Within HSE06, a Cd_In center (13-fold site) in intermetallic In8GaSn6 (space group R-3) (substitution level 1/16) is found to have a density of electronic states g(E) within roughly 0.4 eV on either side of the Fermi level of 0.401 states/eV per atom.
Within HSE06, a Sb_Si center in cobalt iron silicide Co2FeSi (space group Fm-3m) (substitution level 1/8) is found to have a density of electronic states g(E) within roughly 0.4 eV on either side of the Fermi level of 0.114 states/eV per atom, a cell spin magnetic moment of 49 μB and a maximum site-projected spin moment of 3.344 μB.
SnNbS2Se2 (space group C2/m) was studied in HSE06, where its computed bandgap equals 0.00 eV.
The (010) surface plane of yttrium scandium sulfide YSc5S6 (space group C2/m) (film thickness 5.5 Å) was studied in GGA-PBEsol, where its density of electronic states g(E) within roughly 0.2 eV on either side of the Fermi level equals 0.539 states/eV per atom.
ZnP2 (zinc diphosphide) (space group Pna21) was studied in r²SCAN, where its conduction-band effective mass equals 0.48 m₀.
the calcium yttrium copper germanide CaYCu2Ge2 (space group P-3m1) was studied in HSE06, where its density of electronic states g(E) within roughly 0.2 eV on either side of the Fermi level equals 0.334 states/eV per atom.
intermetallic NiSn (space group P63/mmc) was studied in HSE06, where its computed bandgap equals 0.00 eV.
The (110) surface plane of barium tantalum oxide Ba2Ta2O7 (space group C2/m) (film thickness 12.4 Å) was studied in LDA (remark: doubtful: it includes the strain energy of another functional's geometry), where its E_surf equals 0.56 J/m^2.
Within r²SCAN, RhCo (space group I41/amd) (remark: doubtful; without LO-TO splitting) is found to have a maximum zone-center phonon frequency (no LO-TO splitting) of 236 1/cm.
Within mBEEF, a sheet of Sb2OSSe (space group C2/m) (2 layers) is found to have an EA of 3.75 eV.
Pt2ZnSi2 (space group C2/m) was studied in optB88-vdW (remark: doubtful: it includes the strain energy of another functional's geometry), where its E_form equals -0.39 eV atom⁻¹.
Within OFR2, a H_i⁰ center in niobium titanium carbide NbTi2C3 (space group P-3m1) (24-atom supercell, elemental reference states) (remark: doubtful: it includes the strain energy of another functional's geometry) is found to have a defect formation enthalpy ΔHf of 1.14 eV.
Within r²SCAN+D4, intermetallic Cs3Rb2AuBi2 (space group R-3m) (remark: doubtful) is found to have a directional harmonic mean hole mass ⟨1/mh*⟩⁻¹ of 1.005 m₀.
SiBi3O7 (space group P63) was studied in SOGGA, where its density of electronic states g(E) within roughly 0.4 eV on either side of the Fermi level equals 0.411 states/eV per atom.
GeSeO (space group P31) was studied in SevenNet-0 (machine-learned potential), where its average volume per atom equals 22.7 Å3/atom.
the strontium tantalum aluminum oxide Sr3TaAl2O9 (space group P-3m1) was studied in r²SCAN+rVV10, where its density of electronic states g(E) within roughly 0.4 eV on either side of the Fermi level equals 0.340 states/eV per atom.
Within HSE06+D3(BJ), an Au_Bi center (site 2 of 3) in tsumoite (bismuth monotelluride) (substitution level 1/18) is found to have a computed widest band gap in the vicinity of the Fermi level of 0.281 eV and a computed energy separation between the highest filled and lowest empty states of 0.000 eV.
Within PET-OMat-S (machine-learned potential), intermetallic HfZrTi6Mn4 (space group I4/mmm) is found to have a transverse acoustic velocity vT in polycrystalline form of 2.329 km s⁻¹ and a Debye temperature from elastic constants of 313.4 K.
A V_Y⁰ center in calcium yttrium sulfide Ca5Y3S8 (space group R-3m) (32-atom supercell, elemental reference states) was studied in MACE-MPA-0 (machine-learned potential), where its defect formation enthalpy ΔHf equals 1.43 eV.
Within r²SCAN, the (010) surface plane of double perovskite ScCa2SbO6 (film thickness 5.6 Å) is found to have an E_surf of 1.43 J/m^2.
The (010) surface plane of magnesium zinc oxide MgZn3O4 (space group Cmcm) (film thickness 7.8 Å) was studied in HSE06 (remark: doubtful: it includes the strain energy of another functional's geometry), where its E_surf equals 2.76 J/m^2.
Within BEEF-vdW, the calcium nickel platinum oxide CaNiPt3O8 (space group R-3m) is found to have a maximum site-projected spin moment of 1.585 μB.
Within HSE03, the (11-20) surface of Pt2NiCuAl6 (space group P3m1) (8.3 Å film) is found to have an electron work function of 4.81 eV.
A Cu_Pd center (site 3 of 3) in intermetallic Fe3Co4Pd3 (space group P3m1) (11.1% Cu-doped) was studied in BEEF-vdW (remark: doubtful: differences from other cells or methods may come from unequal k-meshes, smearings or other settings), where its cell spin magnetic moment equals 47.04 μB.
Within GGA-PBEsol, the (110) surface plane of rubidium cobalt hydride Rb3CoH6 (space group Fm-3m) (film thickness 11.9 Å) is found to have a computed bandgap of 1.00 eV.
fluorite-type Sn2Pt (space group Fm-3m) was studied in HSE12s+SOC, where its computed bandgap equals 0.00 eV.
Within r²SCAN, intermetallic PdPtAuZn (space group I4/mmm) is found to have an E_form of -0.36 eV atom⁻¹.
A Ni_Ru center in intermetallic TaRuPd2 (space group P4/mmm) (substitution level 1/8) was studied in optPBE-vdW (remark: doubtful: it includes the strain energy of another functional's geometry), where its substitution energy equals -0.35 eV.
A two-dimensional (2D) nanosheet of TaSe3 (tantalum triselenide) (space group P21/m) (1 ML) was studied in r²SCAN+D3(BJ), where its avg. NN distance rNN equals 2.631 Å, its thickness between the outermost atoms equals 6.935 Å, its length of lattice vector a equals 3.508 Å and its unit cell dimension b equals 12.16 Å.
A V_Sc⁰ center (site 3 of 3) in intermetallic Sc5Rh6Ga (space group Immm) (24-atom supercell, elemental reference states) was studied in LDA (remark: doubtful: it includes the strain energy of another functional's geometry), where its defect formation enthalpy ΔHf equals 4.01 eV.
A V_S⁰ center (next to 6 Sr) in radium strontium sulfide RaSr2S3 (space group P-3m1) (24-atom supercell, elemental reference states) was studied in LDA, where its defect formation enthalpy ΔHf equals 4.95 eV.
Within HSE06, a C_P center (site 1 of 3) in Al2Ga6N5P3 (space group Pm) (substitution level 1/6) (remark: doubtful) is found to have a substitution energy of 1.85 eV.